When an adatom of Bi on free-standing monolayer 1T-SnSe2 is calculated with hybrid DFT (HSE06) (remark: depends on the cell's size; not checked against measurements), the formation energy in the neutral charge state (μ_Bi from bulk Bi) is 0.85 eV.

When a Zn atom (bonded to 5 O at 1.97 to 2.28 Å) in amorphous In-Ga-Zn oxide (In:Ga:Zn = 4:1:1) (defect-free, quenched sample 3) is calculated with LAK on r2SCAN geometries (remark: such values missed their lab check; a learned potential made the glass), the ⁶⁷Zn quadrupolar coupling constant C_Q is 32.9 MHz.

When the reaction CH3CH2CH2CH2* → CH3CH2CH2CH* + H* on Si-terminated hexagonal MoSi2(10-11) is calculated with optB88-vdW//rev-vdW-DF2 (remark: the same calculation in rev-vdW-DF2 missed its lab check), the energy barrier for the surface reaction from the adsorbed initial state is 0.86 eV.

When gaseous AlEt2⁻ (singlet, anion of: diethylaluminium) is calculated with ωB97X-D3(BJ), the ZPVE is 3.441 eV.